DFT results

[r2SCAN] Rb2RhTe3O12 (R-3m): CBM effective mass = 9.30 mₑ
[r2SCAN+rVV10] BaGaAlTe4 (P4/nbm): CBM effective mass = 0.28 mₑ